Calculations on the (110) surface of AgIn5 in P4/mmm (4.6 Å film) with r²SCAN+rVV10 yield a surface energy of 0.69 J m-2.
With r²SCAN, we obtain for the tetragonal At2Cs2ORb2 (100) surface in I4/mmm (11.3 Å thick film) a surface energy of 0.17 J m-2.
With DFT-LDA, we obtain for the tetragonal CoNiSb2Zr2 (110) surface in I-42d (8.5 Å thick film) (remark: doubtful: it includes the strain energy of another functional's geometry) a surface energy of 1.64 J m-2.
Calculations on the monoclinic Bi2O6S (001) surface in C2/c (11.7 Å thick film) with HISS (remark: doubtful: it includes the strain energy of another functional's geometry) yield a surface energy of 0.33 J m-2.
With GGA-PBEsol, we obtain for the L-FMg2N (001) surface (5.0 Å thick film) a surface energy of 0.93 J m-2.
With GGA-PBEsol, we obtain for the monoclinic NiRu4Si5 (100) surface in C2/m (5.9 Å thick film) a surface energy of 1.92 J m-2.
Calculations on the rhombohedral HfP2Y (11-20) surface in R-3m (5.7 Å thick film) with DFT-LDA (remark: doubtful: it includes the strain energy of another functional's geometry) yield a surface energy of 1.84 J m-2.
Calculations on the orthorhombic Hf2N2Se (010) surface in Immm (12.3 Å thick film) with TM (remark: doubtful: it includes the strain energy of another functional's geometry) yield a surface energy of 1.13 J m-2.
With r²SCAN+rVV10, we obtain for the hexagonal Al2Ti (10-10) surface in P6_3/mmc (13.2 Å thick film) a surface energy of 1.82 J m-2.
With HISS, we obtain for the rhombohedral N4Zr3 (11-20) surface in R-3m (3.4 Å thick film) (remark: doubtful: it includes the strain energy of another functional's geometry) a surface energy of 1.98 J m-2.
Calculations on the tetragonal Ag2ScZn (110) surface in P4mm (7.0 Å thick film) with r²SCAN+D3(BJ) yield a surface energy of 1.36 J m-2.
With r²SCAN, we obtain for the monoclinic Se5SiY5 (100) surface in C2/m (18.2 Å thick film) a surface energy of 1.26 J m-2.
With r²SCAN, we obtain for the monoclinic SrZn3 (100) surface in C2/m (6.1 Å thick film) a surface energy of 0.64 J m-2.
With r²SCAN, we obtain for the trigonal At3KRb2 (11-20) surface in P-3m1 (5.2 Å thick film) a surface energy of 0.16 J m-2.
Calculations on the orthorhombic Ge2HfZr (010) surface in Pmc2_1 (10.7 Å thick film) with r²SCAN yield a surface energy of 2.20 J m-2.
With N12, we obtain for the monoclinic Br3CsPd (110) surface in C2/c (12.7 Å thick film) (remark: doubtful: it includes the strain energy of another functional's geometry) a surface energy of 0.05 J m-2.